Compound	Symmetry	Case	Method	Remark	Result
Pt3S2Se2Te2	Cm	(010) surface, 3.8 Å film	GGA-PBEsol	-	valence band maximum below the vacuum level 5.23 eV
WMoS2Se2	P2/m	sheet, layer count 1	PET-MAD-S 1.6+D3(BJ) (machine-learned potential)	-	enthalpy of formation -0.77 eV atom⁻¹
delafossite LaCuO2	R-3m	Te-on-Cu substitution, doped with 25% tellurium	r2SCAN+rVV10	-	total magnetic moment per cell 1 μ_B; maximum local spin moment 0.152 μ_B
pyrite-type zinc peroxide	-	(1 1 0) face, film 8.6 angstroms in thickness	r²SCAN	-	surface energy 1.48 J/m2
magnesium manganese zinc selenide (MgMn2Zn3Se6)	P-62m	-	HSE	-	magnetic moment per atom 0.83 μ_B/atom
Zn5SSe3Te	R3m	-	HSE	-	calculated direct gap E_g,dir 1.283 eV
Ge4Si11C	Cm	-	OFR2	-	electronic density of states near the Fermi level (within about 0.4 eV) 0.064 states/eV per atom
tantalum tungsten carbide (TaWC2)	-	(11-20) film, ~7 Å thick, outermost Ta replaced by Ti	HISS	-	electronic density of states near the Fermi level (within about 0.2 eV) 0.148 states/eV per atom; near-E_F spin polarization -0.02 %; maximum local spin moment 0.357 μ_B
Ni3AgSn3	Cm	(010) surface, 8.2 Å film	HISS	-	electronic density of states near the Fermi level (within about 0.2 eV) 0.369 states/eV per atom
intermetallic Pd4Cu	Fmmm	-	HSE	-	electronic density of states near the Fermi level (within about 0.4 eV) 0.806 states/eV per atom
intermetallic La5Pt2	C2/c	(0 0 1) face, film 10.8 angstroms in thickness	WC	-	electronic density of states near the Fermi level (within about 0.2 eV) 1.273 states/eV per atom
ScInN2	Pmma	(100) surface, 11.3 Å film	SCAN+rVV10	doubtful: it includes the strain energy of another functional's geometry	surface energy 2.44 J/m2